First-principles data

When H₈PNF₂ [F-43m] is calculated with DFT-PBEsol (remark: doubtful: the cell and its end members may not have kept one structure), the energy of mixing ΔE_mix (reference states: H₄NF and H₄PF, both in space group P-43m) is 29.35 meV atom⁻¹.